First-principles data

Formula & Space group & System & Theory & Remark & Result \\
\hline
amorphous SiO2 with 4.1 OH per nm² & - & reaction O-H* + O-Cu(dmap)* → (O)2Cu* + Hdmap (later ligand exchange; following O-H* + Cu(dmap)2 → O-Cu(dmap)* + Hdmap; the grafted Cu is bonded to one O of the surface; dmap = 1-dimethylamino-2-propoxo), 1.45 nm² cell & rev-vdW-DF2//r²SCAN+rVV10 & not checked against measurements; one patch of a glass that a learned potential made & best-site reaction energy, products separated 2.34 eV \\
beta-Ga2O3 & C2/m & W on Ga's site, charge 0, spin 3/2, on the Ga site with 6 O at a mean 2.00 Å, about Cs symmetry, nucleus: Ga with 6 O at 1.93 to 2.09 Å, 3.13 Å from the atom with the most spin, mean of 2 alike & r²SCAN on HSE06 geometries & - & ⁶⁹Ga nuclear quadrupole coupling eQV_zz/h 11.9 MHz; atomic spin population (Voronoi partitioning) 0.012 electrons \\